Computed values

LAK on r2SCAN geometries predicts that an O atom (bonded to 1 In, 1 Ga and 1 Zn; 3.10 Å from the defect) at interstitial H (charge +1; as a hydroxyl; nearest metals In at 2.6 Å, In at 2.7 Å, Ga at 3.0 Å, Ga at 3.1 Å and Zn at 3.1 Å) in low-density a-InGaZnO4 (ρ = 5.24 g/cm³) (remark: such values missed their lab check; a learned potential made the glass) has a C_Q(¹⁷O) of 5.71 MHz.